Sc2Hf5NbN8 in P63/mmc; DFT-r2SCAN; K0: 266 GPa
Na₂BiNbO₆ in R3, point defect Cuᵢ; DFT-r2SCAN; binding energy for single-Cu insertion: 0.14 eV; lattice volume expansion due to a single copper interstitial: 20.4 Å³; change in total magnetic moment of the cell on adding one Cu atom: 1 μB
La₂Lu₃YMoSb₂ (0001) surface in P6̄m2; DFT-r2SCAN; E_surf: 1.13 J/m^2
brookite titanium(IV) oxide; DFT-HSE06; calculated minimum direct band gap: 3.87 eV [lab value: band gap = 3.0 eV (brookite)]